We ran HSE06-D3(BJ)//r2SCAN+rVV10 on (1-ethyl-1,4-cyclohexadiene)(ethylbenzene)ruthenium adsorbed on a full inhibitor layer of bis(dimethylamino)dimethylsilane (bound by SiMe2(NMe2)2 + H* → SiC4H12N* + C2H7N; 0.7 per nm²) on methylated amorphous SiO2 (a model of SiOCH), with 2.8 Si-CH3 and 1.4 OH per nm² (1.45 nm² cell) (remark: not checked against measurements; one patch of a glass that a learned potential made; the slab may have a lower form) and found that its E_ads of the molecule (negative = bound) is -0.80 eV.

When methoxo(methyl)bis(methylcyclopentadienyl)hafnium adsorbed on bare amorphous Al2O3 surface (cell footprint 1.11 nm²) is calculated with HSE06-D3(BJ)//r2SCAN+rVV10 (remark: not checked against measurements; one patch of a glass that a learned potential made; the adsorbed molecule has a nearly broken bond), the E_ads of the molecule (negative = bound) is -3.01 eV.

When tetrakis(tert-butoxo)hafnium adsorbed on a full inhibitor layer of butanethiol (bound by BuSH → C4H9* + S* + ½ H2; 2.7 per nm²) on clean W(110) surface (cell footprint 1.48 nm²) is calculated with optB88-vdW//r2SCAN+rVV10 (remark: not checked against measurements; the inhibitors move aside, over an unknown barrier), the E_ads of the molecule (negative = bound) is -1.29 eV.

We ran optB88-vdW//r2SCAN+rVV10 on tetrakis(dimethylamido)hafnium adsorbed on a full inhibitor layer of butanethiol (bound by BuSH + OH* → C4H9S* + H2O; 3.3 per nm²), less one molecule per cell, on amorphous HfO2 with 6.7 OH/nm² (cell footprint 1.19 nm²) (remark: not checked against measurements; one patch of a glass that a learned potential made) and found that its E_ads of the molecule (negative = bound) is -1.09 eV.